Computed values

Formula  Space group  Case  Method  Remark  Result
Ba2TlPCl2  P-6m2  -0.75% uniaxial strain along [1-100]  rev-vdW-DF2  -  volume 35.1 Å³/atom
Ag2CdSnSe3Te  Ama2  -  HLE17  -  density of states within about 0.4 eV of the Fermi level 0.373 states/eV per atom
CuSbSeTe  R-3m  -  DFT (LDA)  doubtful: the gap is so narrow that the bands may be inverted  hole mass (harmonic mean over directions) 0.416 m_e
MgPb3Sn2S6  P3m1  -1.5% biaxial strain in the (0001) plane, other dimensions held  DFT-PBEsol  -  energy relative to the unstrained cell 4.801 meV/atom; mean in-plane stress, positive in tension -2.071 GPa
Sn2S3Se  P-1  -  PET-OMat-S+D3(BJ) (machine-learned potential)  -  volume 23.6 Å³/atom
SnZrSe2Te2  Cm  -3.6% biaxial strain in the (100) plane, other dimensions held  r2SCAN+D3(BJ)  -  mean distance to the nearest neighbour 2.722 Å; shortest distance from Zr to its first shell of neighbours 2.611 Å; longest distance from Zr to its first shell of neighbours 2.942 Å
Hg3ZnSTe3  R3m  -  TPSSh  -  volume 31.4 Å³/atom
LaCuF6  R-3m  -  MS-PBEl  -  mean electron mass 1.17 m_e
TeOI2  P2_1/c  at 1 GPa  CAM-B3LYP  -  calculated band gap 3.86 eV
TiMnIr  Imma  -  DFT-r2SCAN  -  net moment 0.00 μB/atom
Li2RaSiSe4  I-42m  on the lattice of Li2RaGeSe4  sX-LDA  -  calculated band gap 2.49 eV
TaCo  Pm-3m  -  PBEsol+DMFT  not the ground state  largest lasting moment of a d shell in the paramagnet 0.714 μB; largest instantaneous moment of a d shell 1.555 μB; mass enhancement of the quasiparticles 1.957